At the r²SCAN+rVV10 and PBEsol+U level, V₂Ba₃S₇ (P6₃) (remark: signs depend on the cell's orientation) shows a piezoelectric matrix element d14 (strain-charge form) of 0.1 pC/N, a piezoelectric matrix element d15 (strain-charge form) of -4.2 pC/N, a piezoelectric matrix element d31 (strain-charge form) of -4.8 pC/N and a piezoelectric matrix element d33 (strain-charge form) of 6.8 pC/N. According to r²SCAN+rVV10 and r²SCAN, defect chalcopyrite Al₂HgTe₄ (remark: signs depend on the cell's orientation) has a piezoelectric matrix element d14 (strain-charge form) of 7.3 pC/N, a piezoelectric matrix element d15 (strain-charge form) of -1.9 pC/N, a piezoelectric matrix element d31 (strain-charge form) of -0.5 pC/N and a piezoelectric matrix element d36 (strain-charge form) of 5.9 pC/N. At the r2SCAN level, lithium pyrosilicate (P-42₁m) (remark: signs depend on the cell's orientation) shows a piezoelectric matrix element d14 (strain-charge form) of 0.0 pC/N and a piezoelectric matrix element d36 (strain-charge form) of -0.1 pC/N. At the r2SCAN level, Cu₂BaGeS₄ (P3₁21) (remark: signs depend on the cell's orientation) shows a piezoelectric matrix element d11 (strain-charge form) of 1.0 pC/N and a piezoelectric matrix element d14 (strain-charge form) of -1.2 pC/N. At the r²SCAN+U and HSE06 level, FeY₃O₆ (Cmc2₁) (remark: signs depend on the cell's orientation) shows a piezoelectric matrix element d15 (strain-charge form) of 4.7 pC/N, a piezoelectric matrix element d24 (strain-charge form) of 3.4 pC/N, a piezoelectric matrix element d31 (strain-charge form) of -0.2 pC/N, a piezoelectric matrix element d32 (strain-charge form) of -0.9 pC/N and a piezoelectric matrix element d33 (strain-charge form) of 1.0 pC/N. According to r2SCAN, SnRhSbO₆ (P4₂nm) (remark: signs depend on the cell's orientation) has a piezoelectric matrix element d15 (strain-charge form) of -0.4 pC/N, a piezoelectric matrix element d31 (strain-charge form) of -0.2 pC/N and a piezoelectric matrix element d33 (strain-charge form) of 0.3 pC/N. At the r2SCAN level, Cu₂Bi₂O₂TeSe (P4mm) (remark: signs depend on the cell's orientation) shows a piezoelectric matrix element d15 (strain-charge form) of 12.0 pC/N, a piezoelectric matrix element d31 (strain-charge form) of 0.0 pC/N and a piezoelectric matrix element d33 (strain-charge form) of 7.7 pC/N. At the r²SCAN+rVV10 and r²SCAN level, cadmium sulfide (R3m) (remark: signs depend on the cell's orientation) shows a piezoelectric matrix element d15 (strain-charge form) of -14.8 pC/N, a piezoelectric matrix element d22 (strain-charge form) of 1.9 pC/N, a piezoelectric matrix element d31 (strain-charge form) of -5.1 pC/N and a piezoelectric matrix element d33 (strain-charge form) of 10.0 pC/N. When NaBrO3 (P213) is measured, the piezoelectric coefficient d14 is 2.7 pC/N (cubic, 298 K). At the r2SCAN level, NaBrO3 (P213) (remark: signs depend on the cell's orientation) shows a piezoelectric matrix element d14 (strain-charge form) of -1.8 pC/N. At the r²SCAN+rVV10 and r²SCAN level, ordered AlSb₀.₅As₀.₅ (P-4m2) (remark: signs depend on the cell's orientation) shows a piezoelectric matrix element d15 (strain-charge form) of -1.8 pC/N and a piezoelectric matrix element d31 (strain-charge form) of -0.9 pC/N. According to r²SCAN+U+rVV10 and r²SCAN+U, nickel dioxide (P6₃mc) (remark: signs depend on the cell's orientation) has a piezoelectric matrix element d15 (strain-charge form) of 7.7 pC/N, a piezoelectric matrix element d31 (strain-charge form) of 0.0 pC/N and a piezoelectric matrix element d33 (strain-charge form) of -0.1 pC/N. According to r2SCAN, ZrYO₃ (C2) (remark: signs depend on the cell's orientation) has a piezoelectric matrix element d34 (strain-charge form) of 8.9 pC/N and a piezoelectric matrix element d36 (strain-charge form) of 1.3 pC/N.